Computed values

compound  space group  system  functional  shortest F–Hf separation, defect charge +1 [Å]
HfO2  Pca21  interstitial F  DFT (r2SCAN)  2.05